{"formula": "CaRuCdH6", "sg": "Cm", "xc": "MVS", "remark": "doubtful", "effective mass of electrons [m₀]": 0.71}
{"formula": "CdIr₂Sn₂", "sg": "#164", "xc": "r²SCAN", "E_f [eV atom⁻¹]": -0.1}
{"formula": "K3H2F", "sg": "Immm", "xc": "HSE06", "calculated electronic band gap [eV]": 4.9}
{"formula": "Nb₃Ta₄", "sg": "#191", "xc": "SCAN", "DOS near E_F (about ±0.2 eV) [states/eV per atom]": 0.938}
{"formula": "CuMg₃Ni₂", "sg": "#65", "xc": "PBEsol+DMFT", "largest persistent d-electron local moment in the paramagnet [μ_B]": 0.081, "largest equal-time local magnetic moment of any d shell [μ_B]": 0.859, "quasiparticle mass renormalization": 1.215}
{"formula": "Mg6InSn", "sg": "P-6m2", "xc": "GGA-PBEsol", "DOS near E_F (about ±0.2 eV) [states/eV per atom]": 0.377, "Voigt–Reuss–Hill shear modulus [GPa]": 17.71, "polycrystalline Young's modulus (Hill) [GPa]": 46.79, "elastic constant C11 [GPa]": 77.13, "elastic constant C12 [GPa]": 34.18, "elastic constant C13 [GPa]": 23.05}
{"formula": "La2TlTe", "sg": "Cmcm", "xc": "HSE06", "DOS near E_F (about ±0.2 eV) [states/eV per atom]": 0.491}
{"formula": "In₃Ti", "sg": "#139", "xc": "MACE-MPA-0 (machine-learned potential)", "E_f [eV atom⁻¹]": 0.0}